Computed values

r²SCAN+rVV10 gives NiSe (nickel selenide) (R-3m, No. 166) a formation energy of -0.2 eV atom⁻¹. When NiSe (phase not stated) is measured, the formation enthalpy is -74.893 kJ/mol, or -0.38811 eV/atom.
r2SCAN meta-GGA gives La<sub>2</sub>ZnTiO<sub>6</sub> (lanthanum zinc titanium oxide) (P2<sub>1</sub>/c, No. 14) a formation energy of -3.2 eV atom⁻¹.
r²SCANh predicts that ZrGe8Si15S48 (P1) has a formation energy of -0.6 eV atom⁻¹.
r2SCAN meta-GGA predicts that Hf<sub>4</sub>TiN<sub>4</sub> (hafnium titanium nitride) (I4/m, No. 87) has a formation energy of -1.7 eV atom⁻¹.
r2SCAN meta-GGA predicts that intermetallic Co<sub>3</sub>Sn<sub>2</sub> (R-3m, No. 166) has a formation energy of 0.1 eV atom⁻¹. As measured, Co3Sn2 (NiAs type, P63/mmc) has a formation enthalpy of -56.4 kJ/mol (298 K).
r2SCAN meta-GGA gives Sc4Bi3Se (Cmmm) a formation energy of -1.1 eV atom⁻¹.
r2SCAN meta-GGA gives Nb<sub>4</sub>FeP (niobium iron phosphide) (I422, No. 97) a formation energy of -0.5 eV atom⁻¹.
r²SCAN+rVV10 gives Bi<sub>2</sub>SnTe<sub>4</sub> (bismuth tin telluride) (R-3m, No. 166) a formation energy of -0.3 eV atom⁻¹. In experiments on it, the formation enthalpy is -170.5 kJ/mol (298 K, EMF).